Simulation summary

Formula & Symmetry & Case & Method & Remark & Result \\
\hline
Se$_{2}$S & C2, no. 5 & wavelength: 405, thickness: 500, diameter: 20, bias: 1.2, gap: HSE06, bands: semilocal & a photodiode's simulation (drift-diffusion, with HSE06's gap and AMSET on r2SCAN's bands) & - & photodiode cut-off frequency 27.18 GHz; quantum efficiency under 405 nm illumination 100 %; bandwidth-efficiency product (BEP) 27.15 GHz; saturation current density J$_{sat}$ 3334.3 A/cm² \\
B1 YN & - & - & a photodiode's simulation (drift-diffusion, with HSE06's gap and carriers and r2SCAN's spectrum) & for evenly absorbed light, since the calculation absorbs none & photodiode cut-off frequency 37.93 GHz; saturation current density J$_{sat}$ 41056.7 A/cm² \\
sillenite Bi$_{12}$SiO$_{20}$ & - & wavelength: 248, thickness: 2000, diameter: 50, bias: 3, gap: HSE06, bands: semilocal, permittivity: 56 & a photodiode's simulation (drift-diffusion from r2SCAN and HSE06, with an input set by hand) & with an input set by hand & photodiode cut-off frequency 0.77 GHz; quantum efficiency under 248 nm illumination 100 %; bandwidth-efficiency product (BEP) 0.77 GHz; saturation current density J$_{sat}$ 221.6 A/cm² \\
In$_{2}$MgTe$_{4}$ & R-3m, no. 166 & wavelength: 850, thickness: 1500, diameter: 30, bias: 3, gap: HSE06, bands: hse06 & a photodiode's simulation (drift-diffusion, with HSE06's gap and carriers and r2SCAN's spectrum) & - & photodiode cut-off frequency 11.53 GHz; quantum efficiency under 850 nm illumination 96 %; bandwidth-efficiency product (BEP) 11.08 GHz; saturation current density J$_{sat}$ 1128.7 A/cm² \\
Ge$_{3}$Si & P3m1, no. 156 & wavelength: 940, thickness: 600, diameter: 5, bias: 1.2, gap: HSE06, bands: hse06 & a photodiode's simulation (drift-diffusion, with HSE06's gap and carriers and r2SCAN's spectrum) & - & photodiode cut-off frequency 158.86 GHz; quantum efficiency under 940 nm illumination 26 %; bandwidth-efficiency product (BEP) 41.52 GHz; saturation current density J$_{sat}$ 62744.2 A/cm² \\
orthorhombic LaInO3 & Pnma & wavelength: 193, thickness: 2000, diameter: 80, bias: 5, gap: HSE06, bands: semilocal & a photodiode's simulation (drift-diffusion, with HSE06's gap and AMSET on r2SCAN's bands) & - & photodiode cut-off frequency 3.33 GHz; quantum efficiency under 193 nm illumination 100 %; bandwidth-efficiency product (BEP) 3.33 GHz; saturation current density J$_{sat}$ 573.4 A/cm² \\
Rb2MgH4 & I4/mmm & wavelength: 248, thickness: 2000, diameter: 50, bias: 3, gap: HSE06, bands: semilocal, shift: 0.27 & a photodiode's simulation (drift-diffusion from r2SCAN and HSE06, with an input set by hand) & with an input set by hand & photodiode cut-off frequency 13.01 GHz; quantum efficiency under 248 nm illumination 100 %; bandwidth-efficiency product (BEP) 13.01 GHz; saturation current density J$_{sat}$ 836.9 A/cm² \\
ZnMgSe$_{2}$ & Pmn2$_{1}$, no. 31 & - & a photodiode's simulation (drift-diffusion, with HSE06's gap and AMSET on r2SCAN's bands) & - & photodiode cut-off frequency 10.51 GHz; bandwidth-efficiency product (BEP) 10.51 GHz; saturation current density J$_{sat}$ 427.3 A/cm²; quantum efficiency under 248 nm illumination 100 % \\